1. TiNbO$_4$ (space group Cmmm): DFT-PBE calculated band gap 0.00 eV
2. double perovskite bismuth iron chromium oxide: DFT-HSE06 calculated band gap 2.59 eV [measured: Bi2FeCrO6 (phase not stated): band gap 1.5 eV (solar cell absorber, gap depends on Fe/Cr ordering)]
3. CaYRu$_4$ (space group P6$_3$mc): DFT-PBE volume per atom 17.8 A^3/atom
4. zinc nitride fluoride (Zn$_2$NF) (space group I4$_1$/amd): DFT-r2SCAN crystal density 6.17 g/cm³, cohesive energy of the solid 3.10 eV atom⁻¹
5. LaMg$_4$Cu (space group P$\bar{6}$2m): DFT-r2SCAN formation energy -0.13 eV atom⁻¹
6. Rb2SnBr5Cl (space group I4mm): r²SCAN+rVV10 volume per atom 32.2 A^3/atom
7. CsRbSe (space group P4/nmm): DFT-PBE crystal density 3.44 g/cm³, energy relative to the most stable decomposition products 3 meV atom⁻¹, cohesive energy of the solid 2.44 eV atom⁻¹
8. SnS2O7 (space group Cc): DFT-PBE volume per atom 17.9 A^3/atom
9. cubic strontium fluoride (space group Fm$\bar{3}$m): PBEsol ΔSCF estimate, scaled to measurement est. first 4f-to-5d transition energy of Ce(III) in absorption 4.13 eV
10. GdZnSi (space group P$\bar{6}$m2): DFT-r2SCAN ΔV per inserted H atom 1.0 Å3
11. MgBeH$_4$ (space group I4$_1$/amd): DFT-r2SCAN volume per atom 8.2 A^3/atom
12. wurtzite zinc sulphide (space group P6$_3$mc): G0W0 with the Wannier-Mott model (from r²SCAN) (remark: with the Wannier-Mott model standing in for that equation) calculated optical bandgap at the G0W0/BSE level 3.69 eV [measured: band gap 3.91 eV (2H, 2 K, gap at Gamma)]
13. CsCuZn$_2$Se$_3$ (space group P4$_2$/mmc): DFT-HSE06 calculated E$_g$^dir 1.25 eV, crystal density 5.30 g/cm³, energy relative to the most stable decomposition products 53 meV atom⁻¹
14. NpPd$_2$Ge$_2$ (space group I4/mmm): DFT-r2SCAN formation energy -0.71 eV atom⁻¹
15. Ti$_6$AlGeH$_2$ (space group Fm$\bar{3}$m): DFT-PBEsol crystal density 5.01 g/cm³, N(E$_F$) 1.25 per eV per atom
16. Ca$_4$NiPt$_4$Ag (space group Pmmm), no spin: DFT-r2SCAN volume per atom 20.8 A^3/atom
17. KCo$_2$Se$_2$ (space group I4/mmm): r²SCAN+rVV10 formation energy -0.60 eV atom⁻¹
18. RbY$_2$H$_6$ (space group I4/mmm): DFT-PBE crystal density 3.43 g/cm³, energy relative to the most stable decomposition products 105 meV atom⁻¹, cohesive energy of the solid 2.97 eV atom⁻¹, N(E$_F$) 0.25 per eV per atom
19. Li$_5$Fe$_2$O$_7$ (space group Cc): r²SCAN+U largest atomic magnetic moment 3.05 Bohr magnetons, magnetization 0.00 T, lowest energy among non-FM spin configurations, referenced to FM -44 meV per magnetic atom
20. ZrTiN$_2$I$_2$ (space group Pmm2): DFT-HSE06 calculated E$_g$^dir 1.30 eV
21. Be$_2$PdS$_3$ (space group P4$_2$/mmc): the RPA on the volume (on PBEsol's orbitals) RPA equilibrium volume 15.69 A^3/atom
22. calcium bromide (CaBr$_2$) (space group P2$_1$/c): r²SCAN+rVV10 crystal density 3.77 g/cm³, cohesive energy of the solid 4.01 eV atom⁻¹ [measured: CaBr2 (Pnnm): cohesive energy 257.3 kcal/mol; CaBr2 (rhombic, Pnnm): density 3.38 g/cm³]
23. Ca$_2$Ni$_3$Ru$_3$B$_4$ (space group Cmmm): DFT-r2SCAN formation energy -0.35 eV atom⁻¹
24. KBaAu$_3$Sb$_2$ (space group R$\bar{3}$m), no spin: r²SCAN+rVV10 formation energy -0.60 eV atom⁻¹
25. LiNpN$_2$ (space group I4$_1$/amd): DFT-r2SCAN net spin moment 0.50 Bohr magnetons per atom
26. RbAcSn$_2$O$_6$ (space group P4/mmm): r²SCANh formation energy -2.37 eV atom⁻¹
27. BaMn3O4 (space group Ama2): r²SCAN+U largest atomic magnetic moment 4.01 Bohr magnetons, magnetization 0.00 T, lowest energy among non-FM spin configurations, referenced to FM -162 meV per magnetic atom
28. CaLaIn4 (space group P63/mmc): DFT-r2SCAN net spin moment 0.00 Bohr magnetons per atom
29. Sr$_3$Ge$_4$O$_7$Se$_4$ (space group Cm): DFT-r2SCAN net spin moment 0.00 Bohr magnetons per atom
30. CaFeCrO$_4$ (space group Pnma): r²SCAN+U volume per atom 10.5 A^3/atom
31. Pb$_2$ZnF$_6$ (space group R$\bar{3}$): DFT-r2SCAN net spin moment 0.00 Bohr magnetons per atom
32. CuBeBSe$_3$ (space group C222$_1$): DFT-HSE06 formation energy -0.45 eV atom⁻¹